Computed values

Within transition-state theory on rev-vdW-DF2//r2SCAN+rVV10 (no better than guessing on published processes), the initial uptake of MoOCl4 after the inhibitor trimethoxy(propyl)silane (100 Pa; a layer with a one-molecule gap in each cell wherever it stays) on pristine TiN(100) against an amorphous SiO2 surface carrying 4.1 OH groups per nm² (precursor at 10 Pa) (remark: this method missed its lab check on sticking probabilities; first steps on ideal surfaces, not a film's selectivity; one patch of a glass that a learned potential made; the slab has a lower form; this approach missed its lab check on selectivity; uptake on TiN(100) may be too high) is found to have a log10 of the uptake rate on TiN(100) over that on SiO2 (250 °C) of 2.3, a log10 of the uptake rate on TiN(100) over that on SiO2 (400 °C) of 2.9 and a log10 of the uptake rate on TiN(100) over that on SiO2 (550 °C) of 3.2.